DFT results

Calculations on the V_O-V_O complex in ZnGaInO4 in P2/m (cation-ordered structure, O site coordinated by 2 Ga + 2 Zn (mean distance 1.99 Å) and O site coordinated by 2 Ga + 2 Zn (mean distance 1.99 Å), total magnetic moment 1 μB for q = +1 and 0 μB for q = 0, metastable configuration at q = +1) with HISS (remark: one charge is never the lowest (negative U)) yield a mass-weighted structural difference ΔQ = (Σ mi ΔR_i²)^½ between charge states +1 and 0 of 6.65 amu^½ Å and a maximum atomic displacement between charge states +1 and 0 of 0.29 Å. With PBEsol (partly with r2SCAN force constants) + T-matrix and Boltzmann transport, we obtain for interstitial Na in alpha-Al2O3 in R-3c (charge +1, no free-carrier scattering, 1e20 defects/cm³, averaged over directions) (remark: the same calculation in r2SCAN missed its lab check on dopants that give free carriers; the defect's scattering is probably a little low) a lattice thermal conductivity at room temperature with defect scattering from force-constant changes only (defect mass neglected) of 31.6 W m-1 K-1. With r2SCAN-D4/SMD//B3LYP-D4, we obtain for the aqueous cleavage of the Si-Si bond of Si(SiH3)(PH2)(OH)-SiH3 (a cluster model of silicon with phosphorus) by F⁻ (3 extra explicit H2O, [etchant] = 1 M, associative pathway) (remark: this method missed its lab check) a Gibbs free energy of the product complex relative to the separated reactants at 25 °C of -60.4 kJ/mol. With B2GP-PLYP-D3(BJ)//ωB97X-D3(BJ), we obtain for the gas-phase dissociative ionization e⁻ + Ti(vinyl)Cl3 → Ti(vinyl)Cl2 + Cl⁺ + 2 e⁻ (remark: not checked against measurements) a thermodynamic threshold energy at 0 K of 17.06 eV.